formula, space group, theory, result
UAc₂Rb₃S₆, "C2/m, monoclinic", r2SCAN+rVV10, minimum uranium–sulfur bond distance d_min 2.88 Å; minimum actinium–sulfur bond distance d_min 3.00 Å; minimum rubidium–sulfur bond distance d_min 3.34 Å
Zn₂CuPd, "P4/mmm, tetragonal", r2SCAN, minimum copper–zinc bond distance d_min 2.54 Å; minimum palladium–zinc bond distance d_min 2.62 Å
Al₂Rb₄S₅, "Pna2₁, orthorhombic", r2SCAN+rVV10, minimum aluminum–sulfur bond distance d_min 2.20 Å; minimum rubidium–sulfur bond distance d_min 3.15 Å
AlTiN2, P4/mmm, r2SCAN, minimum aluminum–nitrogen bond distance d_min 2.07 Å; minimum titanium–nitrogen bond distance d_min 2.07 Å
Ga₃Ni₂La, "P6/mmm, hexagonal", r2SCAN, minimum nickel–gallium bond distance d_min 2.53 Å; minimum lanthanum–nickel bond distance d_min 3.07 Å
NbFeMg₃₀O₃₂, "P4/mmm, tetragonal", r2SCAN+U, minimum magnesium–oxygen bond distance d_min 2.01 Å; minimum iron–oxygen bond distance d_min 2.13 Å; minimum niobium–oxygen bond distance d_min 2.22 Å
Cs2HgCl2F2, I4/mmm, r2SCAN+rVV10, minimum mercury–fluorine bond distance d_min 2.43 Å; minimum mercury–chlorine bond distance d_min 2.50 Å; minimum cesium–fluorine bond distance d_min 3.10 Å
Pt₃Mn₂Nb, "P4/mmm, tetragonal", r2SCAN, minimum manganese–platinum bond distance d_min 2.71 Å; minimum Nb–Nb interatomic distance 2.82 Å
Ga₃Ni₂La₂, "C2/m, monoclinic", r2SCAN, minimum nickel–gallium bond distance d_min 2.44 Å; minimum lanthanum–nickel bond distance d_min 2.99 Å
YZrGa, P4/nmm, r2SCAN, minimum zirconium–gallium bond distance d_min 2.95 Å; minimum yttrium–gallium bond distance d_min 3.09 Å
In2I2Br, P1, r2SCAN+rVV10, minimum indium–bromine bond distance d_min 2.56 Å; minimum indium–iodine bond distance d_min 2.73 Å
ordered La₂Br₂.₅Cl₀.₅, "C2/m, monoclinic", r2SCAN+rVV10, minimum lanthanum–chlorine bond distance d_min 2.82 Å; minimum lanthanum–bromine bond distance d_min 3.02 Å
CeAg2Cl8, C2/c, r2SCAN+rVV10, minimum Cl–Cl interatomic distance 2.04 Å; minimum cerium–chlorine bond distance d_min 2.56 Å; minimum silver–chlorine bond distance d_min 2.59 Å
C₁₅H₁₄O₃, "Pc, monoclinic", r2SCAN+rVV10, minimum carbon–hydrogen bond distance d_min 1.08 Å; minimum carbon–oxygen bond distance d_min 1.24 Å; minimum C–C interatomic distance 1.37 Å
Na2PdIrF8, P-1, r2SCAN, minimum iridium–fluorine bond distance d_min 1.91 Å; minimum palladium–fluorine bond distance d_min 1.95 Å; minimum sodium–fluorine bond distance d_min 2.23 Å
SnZnMg₆, "Amm2, orthorhombic", r2SCAN, minimum Mg–Mg interatomic distance 3.03 Å; minimum magnesium–zinc bond distance d_min 3.05 Å; minimum magnesium–tin bond distance d_min 3.09 Å
NbCrCa₂O₆, "I4/m, tetragonal", r2SCAN+U, minimum chromium–oxygen bond distance d_min 1.96 Å; minimum niobium–oxygen bond distance d_min 1.97 Å; minimum calcium–oxygen bond distance d_min 2.44 Å
SrYTe2, P4/mmm, r2SCAN+rVV10, minimum strontium–tellurium bond distance d_min 3.18 Å; minimum yttrium–tellurium bond distance d_min 3.18 Å
V₅Cr₂Li₅O₁₂, "P1, triclinic", r2SCAN+U, minimum vanadium–oxygen bond distance d_min 1.98 Å; minimum chromium–oxygen bond distance d_min 1.99 Å; minimum lithium–oxygen bond distance d_min 2.01 Å
Cr₂GaO₆, "P4₂/mnm, tetragonal", r2SCAN+U, minimum chromium–oxygen bond distance d_min 1.87 Å; minimum gallium–oxygen bond distance d_min 1.95 Å
Fe₂AgTlI₈, "C2/m, monoclinic", r2SCAN+U+rVV10, minimum iron–iodine bond distance d_min 2.54 Å; minimum silver–iodine bond distance d_min 2.94 Å; minimum thallium–iodine bond distance d_min 3.47 Å
Fe₂Y₇Se₂, "Imm2, orthorhombic", r2SCAN, minimum yttrium–iron bond distance d_min 2.81 Å; minimum yttrium–selenium bond distance d_min 2.99 Å
GaPbCsTe₃, "Cmcm, orthorhombic", r2SCAN+rVV10, minimum gallium–tellurium bond distance d_min 2.60 Å; minimum lead–tellurium bond distance d_min 3.16 Å; minimum cesium–tellurium bond distance d_min 3.84 Å
In₃Pd₄Y₂, "Cmce, orthorhombic", r2SCAN, minimum palladium–indium bond distance d_min 2.66 Å; minimum yttrium–palladium bond distance d_min 2.95 Å
LaCaTe₂, "P6₃/mmc, hexagonal", r2SCAN+rVV10, minimum calcium–tellurium bond distance d_min 3.14 Å; minimum lanthanum–tellurium bond distance d_min 3.28 Å
Pt₈RhV₂, "C2/m, monoclinic", r2SCAN, minimum vanadium–platinum bond distance d_min 2.66 Å; minimum rhodium–platinum bond distance d_min 2.75 Å
Ru₄FeTi₃, "P4/mmm, tetragonal", r2SCAN, minimum iron–ruthenium bond distance d_min 2.62 Å; minimum titanium–ruthenium bond distance d_min 2.62 Å
Ni₃CoTi₄, "Pmma, orthorhombic", r2SCAN, minimum titanium–nickel bond distance d_min 2.52 Å; minimum titanium–cobalt bond distance d_min 2.58 Å
Cr₂ScYB₈, "P2/m, monoclinic", r2SCAN, minimum B–B interatomic distance 1.70 Å; minimum chromium–boron bond distance d_min 2.24 Å; minimum scandium–boron bond distance d_min 2.55 Å; minimum yttrium–boron bond distance d_min 2.59 Å
TiGa₂BaO₆, "C2/c, monoclinic", r2SCAN, minimum titanium–oxygen bond distance d_min 1.79 Å; minimum gallium–oxygen bond distance d_min 1.85 Å; minimum barium–oxygen bond distance d_min 2.60 Å
C₁₄H₁₂CdO₈S, "P2/c, monoclinic", r2SCAN+rVV10, minimum hydrogen–oxygen bond distance d_min 0.98 Å; minimum hydrogen–carbon bond distance d_min 1.08 Å; minimum carbon–oxygen bond distance d_min 1.26 Å; minimum C–C interatomic distance 1.38 Å; minimum oxygen–sulfur bond distance d_min 1.44 Å; minimum cadmium–oxygen bond distance d_min 2.20 Å
Be₂CsCl₅, "C2, monoclinic", r2SCAN+rVV10, minimum beryllium–chlorine bond distance d_min 1.95 Å; minimum cesium–chlorine bond distance d_min 3.49 Å